r2SCAN molecular dynamics predicts that the recoil ejection of HfBr from the surface of initially bare monoclinic HfO2(-111), then modified (O replaced by 2 Br: 0.8 per nm²) (kick along the outward normal to the group HfBr as a whole with ligands that it shared with its neighbours, which has 6 Hf-O and 1 Br-Hf bonds to the surface and whose Hf lies 2.67 Å below the highest atom, 1.31 nm² cell at 0 K, one trajectory after a recoil of 20.61 eV, the departing fragment being the kicked atoms with any ligands that hung on them, less any that have broken away) has a rise of the departing fragment at a time of 120.48 fs of 3.53 Å, a rise of the departing fragment at a time of 143.96 fs of 4.02 Å, a rise of the departing fragment at a time of 170.73 fs of 4.53 Å, a rise of the departing fragment at a time of 199.67 fs of 5.03 Å, a rise of the departing fragment at a time of 229.71 fs of 5.50 Å and a rise of the departing fragment at a time of 262.84 fs of 6.02 Å.